Calculated properties

When an O atom (bonded to 3 In and 1 Ga; 3.61 Å from the defect) at an O vacancy (charge 0; the missing O was bonded to 3 In and 1 Ga; nearest metals In at 1.7 Å, In at 2.0 Å, Ga at 2.4 Å, In at 2.7 Å and In at 3.6 Å) in non-crystalline In-Ga oxide of metal composition In:Ga = 3:1 is calculated with HSE06 on r2SCAN geometries (remark: such values missed their lab check; a learned potential made the glass), the ¹⁷O quadrupole coupling constant (C_Q) is -2.98 MHz. We ran HSE06 on O-vacancy defect in a-In-Ga-Mg-O of metal composition In:Ga:Mg = 1:1:1 (atomic) (E_F = E_CBM, μ = ½E(O2)) (remark: a learned potential made the glass; not checked against measurements; at some sites another trap is over 1 eV lower) and found that its σ(E_f) over sites, q = 0 is 0.46 eV. We ran optB88-vdW on rev-vdW-DF2 geometries on an ordered monolayer of the thiol C6H5F9S (R-SH → RS* + H*, R = 1H,1H,2H,2H-perfluorohexyl, H* on a surface anion) on bare AlN(10-10) (remark: not checked against measurements; a small difference, which magnifies errors) and found that its ΔE per added molecule (2.16 → 2.59 molecules/nm², ΔE < 0 favorable) is -3.4 eV and its ΔE per added molecule (2.59 → 3.24 molecules/nm², ΔE < 0 favorable) is -3.9 eV. When the aluminum–nitrogen complex (AlZr–NO) in monoclinic ZrO2 in P21/c (charge -1, spin 1/2, on the O site with 3 Zr at a mean 2.09 Å, about C1 symmetry, nucleus: N with 1 Al at 2.00 Å and 2 Zr at 2.20 to 2.22 Å, part of the defect and with the most spin) is calculated with r2SCAN on HSE06 geometries (remark: this charge is never the stable one), the e²Qq/h (¹⁴N) is 6.05 MHz and the net spin within the atom's Voronoi cell is 0.871 electrons. We ran ωB97M-V//r2SCAN+rVV10 on the reaction Al(py)* + pyridine(g) → Al(py)2* (py = pyridine) at a top Al atom (originally bonded to 5 F) on α-AlF3(11-20) surface (lateral cell area of 1.39 nm²) (remark: not checked against measurements; a state may be metastable) and found that its ΔE_uptake of the ligand is -1.58 eV. We ran r2SCAN on r2SCAN+rVV10 geometries on a C atom (in C4H12NSi; bonded to 2 H, N and C; C-N 1.50 Å, C-C 1.53 Å) of the adsorbed product of the step O-H* + SiH2(NEt2)2 → O-SiH2(NEt2)* + HNEt2 on hydroxylated m-HfO2(-111) surface with terminal OH, bridging OH and H2O coverages of 2.3, 2.3 and 2.3 nm⁻² (coverage 0.76 × 10¹⁴ cm⁻²) (remark: the product may have lower forms) and found that its Q_Bader of C (ground state) is 0.30 e, its final-state partial charge on C from Bader analysis, including the charge of the core hole is -0.77 e and its gain in QTAIM electron population of the adsorbate due to the core hole (exaggerates the charge transfer) is 0.12. We ran rev-vdW-DF2//r2SCAN+rVV10 on initially bare amorphous Al2O3, after replacing 5.4 O per nm² by S (1.11 nm² cell) (remark: a rebuilt layer, which a real surface needn't reach; one patch of a glass that a learned potential made) and found that its ΔE_vac vs. the unmodified surface (referenced to the potential deep in the slab) is 1.11 eV. We ran RPBE on r2SCAN geometries on germanium diffusing by the vacancy mechanism in Mo3Al in Pm-3n (begun from Ge on an Mo site and an Mo vacancy, lowest pair configuration with Ge relocated to an Al site) (remark: the same calculation in r2SCAN missed its lab check; an upper bound) and found that its diffusion activation energy at constant vacancy concentration is 1.61 eV. We ran LAK on r2SCAN geometries on an O atom (bonded to 3 In and 1 Ga; 2.77 Å from the defect) at an O vacancy holding one H (charge +1; as H on metal; the missing O was bonded to 1 In, 1 Ga and 1 Zn; nearest metals Zn at 1.8 Å, In at 2.0 Å, Ga at 2.5 Å, Ga at 3.3 Å and In at 3.7 Å) in amorphous InGaZnO4 generated with a cooling rate of 3 K/ps (remark: such values missed their lab check; a learned potential made the glass) and found that its ¹⁷O quadrupole coupling constant (C_Q) is -1.50 MHz. We ran RPBE//rev-vdW-DF2 on the reaction Rh(EtCp)(cod)* → Rh(cyclo[CCH2CH2CHCHCH2CH2CH])(EtCp)* + H* on Rh(211) precovered with 11.2 H per nm² (1.78 nm² cell, cod: 1,5-cyclooctadiene) (remark: an adsorbate's ring lies on the surface, and has nearly left its metal; the barrier may be too high, as the path starts above the reactants' lowest state; the reactant is unbound in this method, so this means little) and found that its activation energy (E_a) relative to the adsorbed reactant state is 1.25 eV. We ran r2SCAN-D4//rev-vdW-DF2 on the sublimation 1/4 Zn4(C4H10NO)4(Me)4(s) → ZnC5H13NO(g) (C4H10NO has SMILES CCN([O-])CC) (molecular solid, P21/c, 4 f.u. per primitive cell) (remark: the same calculation in rev-vdW-DF2 missed its lab check on differences between like compounds) and found that its electronic energy change on sublimation (no vibrational terms) is 150.3 kJ mol⁻¹ and its sublimation enthalpy at 298 K from the static energy with a −2RT correction is 145.3 kJ mol⁻¹. When an O atom (bonded to 1 Ga and 3 Zn; 2.52 Å from the defect) at an O vacancy holding one H (charge +1; as H on metal; the missing O was bonded to 2 Ga and 2 Zn; nearest metals Ga at 1.8 Å, Ga at 2.1 Å, Zn at 2.4 Å, Zn at 2.4 Å and Zn at 3.5 Å) in non-crystalline Ga-Zn oxide of metal composition Ga:Zn = 1:1 is calculated with LAK on r2SCAN geometries (remark: such values missed their lab check; a learned potential made the glass), the ¹⁷O quadrupole coupling constant (C_Q) is -3.44 MHz. We ran ωB97M-V//ωB97X-D3(BJ) on the reactant complex of the gas-phase oxidative addition WCp2 + N2H4 → W(NH2)2Cp2 (total spin 1) (remark: not checked against measurements; strong spin-orbit coupling is left out) and found that its relative enthalpy at 298 K (vs. separated reactants) is -15.8 kJ mol⁻¹. When the etch step (*Si)(*SiH)Si(OH)2 + H2O(g) + H2O(g) → (*Si)Si(OH)3 + *SiH2 + H2O(g) (H2O breaking the Si-Si chain bond, with a second H2O as the proton's relay; once the site has reacted with 1 H2O) on Si(110):H (1 H per top Si) (periodic slab with a lateral area of 1.25 nm²) is calculated with r2SCAN+rVV10, the length of the newly formed Si–O bond in the product is 1.65 angstrom and the length of the newly formed Si–H bond in the product is 1.48 angstrom. When Mn substituting for Al at the coincidence interface of RhAl(110) with O-terminated α-quartz SiO2(0001) (substituting for Al 0.8 Å from the interface plane, one solute atom per 1.25 nm², matched at 10:6 surface cells, rotated by 0°, SiO2 strained by 0.9% and -1.1%) is calculated with r2SCAN (remark: not checked against measurements; an idealized interface, with no sites tried inside the SiO2; the partner has distorted), the energy of the segregated solute minus that of the solute on a substitutional site in bulk RhAl is 0.38 eV. We ran HISS on V_O + N near the interface of a-HfO2 on a-In2O3 (5.4 Å deep in a-HfO2, measured from interface 1) (remark: one site in one model; a nearby site is lower; a lower state of another sort isn't counted; a lower structure may be missing; the passivant doesn't stay bonded at the defect; includes a wider rearrangement of the stack; an unsure charge correction; not checked against measurements) and found that its E_bind of N (isolated-atom reference, positive = stable against loss of the atom), E_F at the amorphous In2O3 VBM is 9.33 eV and its binding energy of N relative to a free N atom (positive if bound), Fermi level at midgap of amorphous In2O3 is 4.89 eV. When the Si–Si oxidation reaction between the HO2⁻ anion and the SiH2(SiH3)–SiH3 molecular cluster model of silicon in water (6 extra explicit H2O, [etchant] = 1 M, multistep oxidation pathway) is calculated with ωB97M-V/SMD//B3LYP-D4 (remark: this method missed its lab check), the electronic energy change on forming the reactant complex from the isolated reactants is -25.6 kJ mol⁻¹, the electronic energy change from the separated reactants to the first transition state (forming the Si-O bond) is -28.4 kJ mol⁻¹, the bond-intact intermediate electronic energy relative to separated reactants is -41.1 kJ mol⁻¹, the electronic energy of the second transition state relative to the separated reactants (Si-O forms, Si-Si breaks and O-O breaks) is 3.6 kJ/mol and the relative electronic energy of the product complex (separated reactants set to zero) is -556.1 kJ mol⁻¹. When the gas-phase dissociative ionization e⁻ + Co(NH2)(chd) → Co(NH2)⁺ + chd + 2 e⁻ (chd: 1,3-cyclohexadiene) is calculated with CCSD(T)//ωB97X-D3(BJ) (remark: not checked against measurements; a ground state's spin is unsure; spin-contaminated), the 0 K thermochemical limit for the reaction is 9.46 eV. We ran transition-state theory on ωB97M-V//r2SCAN+rVV10 with a CCSD(T) cluster correction on the reaction GeCl2(g) + Cl* → GeCl3* (insertion in a surface bond) at a surface Sn atom next to Ge on Cl-covered Ge(001)-2×1 (2.56 nm² slab cell) (remark: not checked against measurements) and found that its base-10 logarithm of the per-site rate (s⁻¹, per free site) of barrier crossing from the gas at 1 Torr and 300 °C is -0.5, its base-10 logarithm of the per-site rate (s⁻¹, per free site) of barrier crossing from the gas at 1 Torr and 400 °C is -0.3, its base-10 logarithm of the per-site rate (s⁻¹, per free site) of barrier crossing from the gas at 1 Torr and 500 °C is -0.1, its log₁₀ of the first-order rate constant for reaction from the adsorbed state, in s⁻¹, at 300 °C is 8.6, its log₁₀ of the first-order rate constant for reaction from the adsorbed state, in s⁻¹, at 400 °C is 9.2 and its log₁₀ of the first-order rate constant for reaction from the adsorbed state, in s⁻¹, at 500 °C is 9.6. When F on O's site next to Sr on La's site in rhombohedral LaAlO3 in R-3c (in its lowest form at each charge) is calculated with HSE06 (remark: rough, as the host's stress is far from linear; the supercell may bias an open shell's anisotropy; depends on the cell's size; it may have changed its form; not checked against measurements), the (+1/0) charge transition level above the VBM at +1% strain under uniaxial stress along [100], most favorable defect orientation is 0.206 eV. We ran PBEsol on (Ta, N)-codoped Pbcn Hf0.5Zr0.5O2 with 12.5% of the cations replaced by Ta and 6.25% of the anions by N (fully relaxed Hf14Zr14Ta4O60N4 supercell, one special quasi-random structure) (remark: not checked against measurements) and found that its shortest pseudocubic lattice parameter is 4.934 angstrom, its b_pc (a_pc ≤ b_pc ≤ c_pc) is 5.172 angstrom and its max(a_pc, b_pc, c_pc) is 5.674 angstrom. When Ni3Sn4 in C2/m ((100) top surface, current along [010], single crystal with fully diffuse surfaces) is calculated with r2SCAN + a Boltzmann size-effect model (remark: not checked against measurements; its bulk resistivity comes from a calculation that missed its lab check), the ρ_film (5 nm, 295 K) is 18.3 uOhm cm, the ρ_film (10 nm, 295 K) is 13.8 uOhm cm and the ρ_film (20 nm, 295 K) is 11.5 uOhm cm. We ran RPBE//rev-vdW-DF2 on the reaction Ru(cymene)(chd)* + O* → Ru(cyclo[C(C(CH3)2)CHCHC(CH3)CHCH])(chd)* + OH* on Ru(0001) precovered with 7.5 O per nm² (1.59 nm² cell, chd: 1,3-cyclohexadiene, cymene: p-cymene) (remark: includes a transfer of charge that depends on the cell, and is probably overstated) and found that its E_act vs. separately adsorbed reactants is 1.06 eV. When the gas-phase reaction Zr(OMe)4(NMe3) → Zr(OMe)4 + NMe3 is calculated with a collision-limit estimate on CCSD(T)//PBE0-D3(BJ) (remark: not checked against measurements), the log10 of the upper limit to the high-pressure-limit rate constant (s⁻¹) at 200 °C is 9.5, the log10 of the upper limit to the high-pressure-limit rate constant (s⁻¹) at 300 °C is 10.9 and the log10 of the upper limit to the high-pressure-limit rate constant (s⁻¹) at 400 °C is 11.9. We ran rev-vdW-DF2 on Sc-terminated ScSi(010) with subsurface interstitial N (axes c < a < b, the most weakly bound atom of an adsorbed layer of 5.2 N atoms/nm² (3 per cell), with the others left on the surface, most stable site 2.15 to 4.3 Å deep) and found that its Δz of N from the topmost clean-surface atoms (positive outward) is -3.31 angstrom, its closest nitrogen–silicon contact distance is 1.84 angstrom, its closest nitrogen–scandium contact distance is 2.14 angstrom, its distance between N and its nearest N neighbour in the adsorbed layer is 4.34 angstrom and its N Bader charge is -1.87 e. When the iron–indium complex (FeGa–InGa) in monoclinic Ga2O3 (charge +1, spin 2, on the Ga site with 6 O at a mean 2.00 Å and the Ga site with 6 O at a mean 2.00 Å, about C1 symmetry, nucleus: Ga with 6 O at 1.91 to 2.13 Å, 3.03 Å from the atom with the most spin) is calculated with HSE06 (remark: the ground state is unsure), the C_Q(⁶⁹Ga) is 13.5 MHz, the EFG asymmetry (V_xx − V_yy)/V_zz is 0.60, the net spin within the atom's Voronoi cell is 0.005 electrons, the integrated s spin density inside the atomic PAW sphere is 0.003 electrons and the integrated p spin density inside the atomic PAW sphere is 0.003 electrons. We ran LAK on r2SCAN geometries on an In atom (with a share of the trapped electrons; neighbours O at 2.07, 2.11 and 2.19 Å; nearest metal In at 2.75 Å; 4.09 Å from the defect) at interstitial H (charge -1; as a hydroxyl; nearest metals Zn at 2.5 Å, In at 2.6 Å, Zn at 2.9 Å, In at 2.9 Å and Zn at 3.4 Å) in amorphous InGaZnO_x (In/Ga/Zn molar ratio 1/1/4) (remark: such values missed their lab check, which had only other elements; a learned potential made the glass; metals trap two of the electrons, and in HSE06 such forms are almost never as stable as charge +1; includes a lasting rearrangement of the glass) and found that its QCC C_Q for In-115 is 244 MHz and its electric-field-gradient (EFG) asymmetry η is 0.86. When Ni_6/TiC(100) (clean surface) (lowest-energy structure found, unreacted with the surface) is calculated with r2SCAN+rVV10 (remark: this method missed its lab check), the cluster binding energy per atom vs. separated adatoms on the surface (positive = bound) is 0.74 eV, the formation energy per metal atom (reference: bulk metal) is 0.85 eV, the binding energy per atom relative to free atoms (positive = bound) is 4.00 eV, the E_frag (4 + 2 atoms, fragments adsorbed) is 1.04 eV and the E_frag (3 + 3 atoms, fragments adsorbed) is 1.66 eV. When an intermediate of the gas-phase ligand exchange Ru(CH2CHCH2)2(cod) + BH3 → RuH(CH2CHCH2)(cod) + BH2CH2CHCH2 (singlet, with both the old and the new bonds; cod: 1,5-cyclooctadiene) is calculated with ωB97X-D3(BJ), the entropy relative to the separated reactants at 298 K and 1 bar is -141.4 J/(mol K), the length of the additional Ru-B bond between the two reactants is 2.78 angstrom, the order of the additional ruthenium-boron bond between the two reacting species from Mayer analysis is 0.13 and the Σq_Hirshfeld (atoms of reactant 1) is 0.29 e. When the reaction of Hf(CH3O)3(OH) with H2O to form Hf(CH3O)2(OH)2 and CH3OH in the gas phase is calculated with ωB97X-D3(BJ), the length of the reacting Hf–O bond in the first reactant is 1.93 angstrom, the Mayer bond order of the first reactant's reacting hafnium–oxygen bond is 0.99, the Hf Hirshfeld charge (first reactant) is 0.88 e, the internuclear distance of the reacting H–O bond in the second reactant is 0.96 angstrom and the Mayer bond order of the second reactant's reacting hydrogen–oxygen bond is 1.00. When the gas-phase dissociation BMe2(CH2Ph) → BMe(CH2Ph) + CH3 is calculated with B2GP-PLYP-D3(BJ)//ωB97X-D3(BJ) (remark: not checked against measurements), the energy required to break the bond at T = 0 K is 4.35 eV. We ran HSE06-D3(BJ)//r2SCAN+rVV10 with a ωB97M-V cluster correction on the etch step (*Si)3CH + H(g) → (*Si)2CH2 + *Si• (H• breaking the C-Si back bond, from the C side) on 4H-SiC(000-1) with a monolayer of H (one on each outermost C atom) (periodic slab with a lateral area of 0.98 nm²) (remark: r2SCAN+rVV10 missed its lab check on barriers; a lower path may exist; on the hexagonally stacked one of this polytype's two terraces; semilocal DFT tends to lower or remove radicals' barriers) and found that its activation energy from the adsorbed state is 1.29 eV, its energy of the transition state with respect to the infinitely separated reactants is 1.33 eV, its ΔE‡_rev is 0.74 eV and its largest energy rise from any state to a later one on the reaction profile (overall barrier) is 1.33 eV.